Simulation summary

According to r2SCAN meta-GGA, PdPuO4 (P2_1/c, No. 14) has a calculated band gap with spin-orbit coupling of 0.25 eV.
At the r2SCAN meta-GGA level, URuSi (Pnma, No. 62) shows a calculated band gap with spin-orbit coupling of 0.00 eV.
At the r²SCAN+rVV10 level, Na3Pu2SbSe6 (C2/m, No. 12) shows a calculated band gap with spin-orbit coupling of 0.64 eV.
According to HSE06 hybrid DFT, CaGeTe2 (Pm, No. 6) has a calculated band gap with spin-orbit coupling of 1.13 eV and a calculated least direct gap with spin-orbit coupling of 1.19 eV.
At the r²SCAN+U+rVV10 level, NpVI6 (P-31m) shows a calculated band gap with spin-orbit coupling of 1.06 eV.
According to HSE06 hybrid DFT, PbTm2S4 (Pnma) (remark: 4f levels left out) has a calculated band gap with spin-orbit coupling of 2.64 eV and a calculated least direct gap with spin-orbit coupling of 2.91 eV.
According to r2SCAN meta-GGA, Y4IrIn (F-43m) has a calculated band gap with spin-orbit coupling of 0.00 eV.
According to r²SCAN+U, NiIrTeO6 (P-31c, No. 163) has a calculated band gap with spin-orbit coupling of 0.10 eV.
At the r2SCAN meta-GGA level, Na2MgIrO4 (P2/m) shows a calculated band gap with spin-orbit coupling of 0.06 eV.
At the r²SCAN+rVV10 level, KLiIrCl6 (P-31c, No. 163) shows a calculated band gap with spin-orbit coupling of 0.42 eV.
At the HSE06 hybrid DFT level, ErBiI6 (C2, No. 5) (remark: 4f levels left out) shows a calculated band gap with spin-orbit coupling of 2.43 eV and a calculated least direct gap with spin-orbit coupling of 2.58 eV.
At the HSE06 hybrid DFT level, Na3Pm2BiTe6 (C2/m) (remark: 4f levels left out) shows a calculated band gap with spin-orbit coupling of 1.80 eV and a calculated least direct gap with spin-orbit coupling of 1.84 eV.